## vitreous Ta₃N₅, one He atom, guest stationary in the most stable position of one cell, its centre 2.82 Å from the nearest atom of the empty glass, nearest guest–host pair He–N at 2.84 Å
r2SCAN+rVV10 results
remark: a learned potential made the glass
harmonic wavenumber of the guest with the glass held still (highest mode): 220 cm-1
harmonic wavenumber of the guest with the glass held still (2nd highest mode): 150 cm-1
harmonic wavenumber of the guest with the glass held still (3rd highest mode): 100 cm-1

## polar orthorhombic (Pca21) Hf0.5Zr0.5O2 with Al on 12.5% of the cation sites and compensating vacancies on 3.12% of the O sites, clamped to the polar phase's (001) plane at -2% biaxial strain, in its own lowest orientation, one quasi-random Hf14Zr14Al4O62 cell
HSE06 on r2SCAN+rVV10 geometries results
remark: not checked against measurements
calculated band gap (counting any defect levels): 4.91 eV

## amorphous Si3N4 with 4.3 F and 4.3 NH per nm², etch step (*N)SiF3 + Cl(g) → *N• + SiClF3(g) (Cl• breaking the last Si-N back bond, from the Si side; once the site has reacted with 2 HF), at a site where one Si atom starts bonded to F at 1.57, F at 1.58, F at 1.58, N at 1.67 Å, 1.16 nm² cell
HSE06-D3(BJ)//r2SCAN+rVV10 results
remark: not checked against measurements; its edge-sharing tetrahedra may be unusually reactive; one patch of a glass that a learned potential made; one site of one small amorphous model; the product is barely a minimum; the surface is metastable, as it has a lower form
desorption energy of the gaseous product: 0.47 eV

## adsorbed AlCl₃F on the Al-terminated ZrAl₃(110) slab in the D0₂₃ structure
optB88-vdW//rev-vdW-DF2 results
remark: the same calculation in rev-vdW-DF2 missed its lab check; some starts fell apart, so it may be short-lived
formation energy (against Al(s), HCl(g), HF(g) and H2(g)): -7.29 eV

## NbAl₃ [I4/mmm, #139], D0₂₂ type, tensile loading along [001] superimposed on 4 GPa hydrostatic pressure held fixed, remaining stresses relaxed, stress and strain referred to the pressurized reference state
r²SCAN results
lowest phonon frequency (over a small supercell's wavevectors without the translations, negative if imaginary, at 15% tensile strain): 1.91 THz

## the reaction MoO2Cl2* + Si* → MoO2Cl* + SiCl* on Si-terminated Mo3Si(110) precovered with 11.8 O per nm², 1.35 nm² cell
harmonic transition-state theory on rev-vdW-DF2 results
remark: this method missed its lab check on clean surfaces' barriers; the surface itself rearranges; the layer rearranges into a higher form than its reference, and a lower one may exist; it may split as it lands; the layer has a lower arrangement that the search missed; the barrier may be too high, as the path starts above the reactants' lowest state
log10 of the forward rate constant in s⁻¹ (200 °C, per site at unit coverages): -24.7
log10 of the forward rate constant in s⁻¹ (300 °C, per site at unit coverages): -18.1
log10 of the forward rate constant in s⁻¹ (400 °C, per site at unit coverages): -13.4

## the aqueous oxidation of the Si-Ge bond of SiH(GeH3)(OH)-GeH3 (a cluster model of SiGe) by H2O2 with NH3, 3 further explicit waters, etchant at 1 mol/L, its parts already together, multistep oxidation
LC-ωPBE-D3(BJ)/SMD//B3LYP-D4 results
remark: this method missed its lab check; ωB97M-V's barriers for Ge and SiGe are far above those from measured etch rates
Gibbs energy barrier at 25 °C (largest rise from the reactants or any minimum reached first): 67.6 kJ/mol
log10 of the Eyring rate per bond in s⁻¹ (25 °C, 1 mol/L of preassociated etchant): 1.0

## La- and Ta-codoped o-Hf₀.₅Zr₀.₅O₂ (Pca2₁), La at 6.25% and Ta at 6.25% of the cation sublattice, (001)-oriented film, ε = +2% (biaxial), one Hf₁₄Zr₁₄La₂Ta₂O₆₄ special quasirandom structure, monodomain, x1 along the long cell axis, x3 along P referenced to fluorite
r²SCAN results
remark: not checked against measurements
elastic constant C44: 73 GPa
elastic constant C55: 22 GPa
elastic constant C66: 79 GPa

## Ge(110), with one H on each top Ge atom, etch step (*Ge)(*GeH)GeBr2 + Br(g) → (*GeH)GeBr3 + *Ge• (Br• breaking the Ge-Ge back bond; once the site has reacted with 1 HBr), 1.36 nm² cell
RPBE//r2SCAN+rVV10 results
remark: not checked against measurements; without the halogen atom's spin-orbit coupling
reaction energy (from the separated reactants to the product): -2.40 eV

## GaAs [F-43m], interstitial Cu at the antiphase boundary on (110), after sliding sideways from the ideal structure, charge +1, relative to its lowest site in the bulk
r2SCAN (VASP) results
remark: not checked against measurements
site energy (9.0 Å from the fault's middle, beside 4 Ga and 6 As): 0.221 eV

## bare (1̄11) surface of monoclinic ZrO₂, reacted Ti(OiPr)4 (split into C9H21O3Ti (on O and Zr) and C3H7O (on Zr)), adsorption density 0.56 nm⁻²
r2SCAN on r2SCAN+rVV10 geometries results
remark: other products may be lower
shift of the vacuum level by the adsorbate (relative to the adsorbate-free surface): -0.80 eV

## HfZrO4 [Pc], interstitial O, net spin 0 μB at charge +2 and 1 μB at charge +1, in a metastable form at charge +2
r²SCAN results
remark: one charge is never the lowest (negative U); one vibration describes it poorly; one charge would lose its carrier to a band; the host also self-traps holes; such barriers missed their lab check, and real ones can be far lower
classical capture barrier from the configuration-coordinate curves (hole capture at charge +1): 0.70 eV

## Cu2O [Pn-3m], Cl on O's site next to Na on Cu's site, charge +1, atom: Na with 3 O at 2.14 to 2.32 Å, 1 Cl at 2.51 Å and 2 Cu at 2.61 to 2.67 Å, part of the defect
PBEsol ΔSCF on r2SCAN geometries results
remark: such values missed their lab check, which had only other elements
core-level Na 1s binding-energy shift (relative to Na on Cu's site at charge 0): 0.65 eV

## solid Fe(C17H29)(C17H23) (C17H29 has SMILES CC(C)(C)c1cc(C(C)(C)C)[c-](C(C)(C)C)c1, C17H23 has SMILES CC(C)(C)c1c[c-](C(C)(C)C)c2ccccc12), molecular crystal, space group P21/c, 4 formula units per primitive cell
rev-vdW-DF2 results
remark: this method missed its lab check on differences between like compounds; this functional's sublimation energies depend on the pseudopotentials
static sublimation energy (no vibrations): 148.3 kJ/mol
sublimation enthalpy at 298 K (estimated as the static energy minus 2RT): 143.3 kJ/mol
energy to separate the crystal into unrelaxed molecules: 151.2 kJ/mol
energy change of a free molecule on relaxing from its shape in the crystal: -3.0 kJ/mol

## amorphous oxide with a metal composition of In:Ga:Zn = 3:1:1, O atom (bonded to 3 In and 1 Zn; 2.71 Å from the defect) at an O vacancy (charge +2; the missing O was bonded to 3 In and 1 Zn; nearest metals In at 2.2 Å, In at 2.4 Å, Zn at 2.7 Å, In at 2.7 Å and Zn at 2.9 Å)
LAK on r2SCAN geometries results
remark: such values missed their lab check; a learned potential made the glass
quadrupole coupling C_Q of ¹⁷O: 3.12 MHz

## the gas-phase dissociative ionization e⁻ + Pt(OH)(acac) → Pt(OH) + acac⁺ (rearranged) + 2 e⁻, acac: acetylacetonato
r2SCAN-D4//ωB97X-D3(BJ) results
remark: not checked against measurements
thermochemical threshold energy at 0 K: 12.00 eV

## N migration toward the Al/Ru-terminated (110) face of RuAl from just beneath it, most weakly bound atom of a 5.3 atoms/nm² N adlayer (4 per cell), the rest remaining adsorbed, from its most stable site at a depth of 2.15–4.3 Å to its most stable subsurface site within 2.15 Å of the surface
r2SCAN+rVV10 + harmonic transition-state theory on rescaled rev-vdW-DF2 geometries and vibrations results
remark: not checked against measurements; the slab may have a lower magnetic state
log10 of the rate constant in s⁻¹ (200 °C): -10.0
log10 of the rate constant in s⁻¹ (300 °C): -5.9
log10 of the rate constant in s⁻¹ (400 °C): -3.1

## monoclinic HfO₂ [P2₁/c, #14], S_{O}–Fᵢ, energetically preferred configuration in each charge state
HSE06 results
remark: not checked against measurements
change in formation energy at a hydrostatic volume change of -1.5% (charge +1, Fermi level at the valence band top): 292 meV
change in formation energy at a hydrostatic volume change of +1.5% (charge +1, Fermi level at the valence band top): -269 meV
change in formation energy at -2% biaxial strain in the (001) plane (charge +1, Fermi level at the valence band top): 129 meV
change in formation energy at -1% strain under uniaxial stress along [100] (charge +1, Fermi level at the valence band top): 72 meV
change in formation energy at +1% strain under uniaxial stress along [100] (charge +1, Fermi level at the valence band top): -66 meV

## Si-O bond breaking by H2O, with assistance from H₃PO₄, in the water-solvated SiH₂(GeH₃)-OH cluster model of SiGe, 1 M etchant, 3 more waters treated explicitly, associative channel
r2SCAN-D4/SMD//B3LYP-D4 results
remark: this method missed its lab check
Gibbs energy of the reactant complex relative to the separated reactants (25 °C): 12.8 kJ/mol
Gibbs energy of the intermediate relative to the separated reactants (adduct, 25 °C): 59.8 kJ/mol
Gibbs energy of the product complex relative to the separated reactants (25 °C): 12.0 kJ/mol

## wurtzite GaN [P63mc], Cr on Ga's site, charge -1, spin 2, about C3v symmetry, nucleus: N with 3 Ga at 1.89 to 1.91 Å and 1 Cr at 2.10 Å, 2.1 Å from the atom with the most spin, mean of 3 alike
HSE06 results
principal ¹⁴N hyperfine value (smallest in size): 0.04 MHz
principal ¹⁴N hyperfine value (middle in size): 0.31 MHz
principal ¹⁴N hyperfine value (largest in size): -0.81 MHz
core-polarization part of the isotropic ¹⁴N hyperfine coupling: -0.05 MHz

## gallium zinc oxide (amorphous, 1 Ga per 1 Zn), O atom (neighbours Ga at 1.84 Å (which has 4 O), Zn at 1.99 Å (5 O), Zn at 2.05 Å (4 O), Zn at 2.11 Å (4 O)), defect-free quenched configuration #7, spectral broadening 1 eV, measured ZnO peak used as the energy calibration standard
r2SCAN with a full core hole results
remark: not checked against measurements; a learned potential made the glass
peak cross-section of the O K-edge absorption (1st of 3 peaks): 1.08 Mb
peak cross-section of the O K-edge absorption (2nd of 3 peaks): 0.66 Mb
peak cross-section of the O K-edge absorption (3rd of 3 peaks): 0.35 Mb

## rutile GeO2 [P42/mnm], Y on Ge's site, charge 0, spin 1/2, about Cs symmetry, nucleus: O with 3 Ge at 1.88 to 1.93 Å, 2.58 Å from the atom with the most spin, mean of 2 alike
PBEsol on HSE06 geometries results
isotropic ¹⁷O hyperfine coupling a: -3.37 MHz
axial ¹⁷O hyperfine coupling b (A∥ = a + 2b): -7.96 MHz
quadrupole coupling eQVzz/h of ¹⁷O: 6.95 MHz
net spin on the atom (in its Voronoi cell): 0.048 electrons

## the reaction SiH3Cl* → SiH3* + Cl* on Si-terminated NbSi2(10-12) precovered with 6.5 Br per nm², 1.53 nm² cell
optB88-vdW//rev-vdW-DF2 results
remark: not checked against measurements; the surface itself rearranges
reaction energy (each species adsorbed separately): 0.23 eV

## F⁻-induced Si-N bond rupture with NH₄⁺ present in the Si(CH₂SiH₃)(OH)₂-NHSiH₃ cluster model of SiCN in aqueous media, microsolvated by 3 additional H2O, c(preassociated etchant) = 1 mol/L, associative path
PBE0-D3(BJ)/SMD//B3LYP-D4 results
remark: this method missed its lab check
Gibbs energy of the product complex relative to the separated reactants (25 °C): -10.5 kJ/mol